{"compound": "α-cristobalite SiO2(101) with 4.9 Q3 silanols (single Si-OH) per nm²", "system": "reaction O-Zr(C5H5)(NMe2)2* + O3 → O-Zr(C5H5)(NMe2)(NMeCH2-OOOH)* (oxidant's insertion; following O-H* + ZrCp(NMe2)3 → O-Zr(C5H5)(NMe2)2* + HNMe2; the grafted Zr is bonded to one O of the surface), A = 1.63 nm² per surface cell", "method": "r2SCAN+rVV10", "Bader partial charge of the reacting carbon atom at the transition state [e]": 0.38, "Bader partial charge of the reacting hydrogen atom at the transition state [e]": 0.27}
{"compound": "Si–H bond cleavage in the silicon cluster model Si(SiH3)3-H by HF2⁻ in aqueous solution", "system": "6 extra explicit H2O, [etchant] = 1 M, associative pathway", "method": "r2SCAN-D4/SMD//B3LYP-D4", "remark": "this method missed its lab check", "free energy of the pre-reaction complex with respect to the isolated reactants at 25 °C [kJ mol⁻¹]": 28.5, "free energy of the Si–F bond-forming transition state TS1 relative to the isolated reactants at 25 °C [kJ mol⁻¹]": 84.7, "G_rel of the intermediate (adduct, 25 °C, separated reactants as reference) [kJ mol⁻¹]": 71.0, "free energy of the second transition state (Si–H bond breaking with 2 hydrogen transfers) with respect to the isolated reactants at 25 °C [kJ mol⁻¹]": 94.6, "ΔGPC relative to isolated reactants (T = 25 °C) [kJ mol⁻¹]": -16.3}